F-adsorbed Au(111) (θ = 6.9 F/nm², initially adsorbate-free surface), 0.87 nm^2 surface supercell | RPBE//r2SCAN+rVV10 (remark: a rebuilt layer, which a real surface needn't reach; r2SCAN+rVV10 missed its lab check on level shifts) | work function: 6.49 eV | change in work function from the unmodified surface: 1.50 eV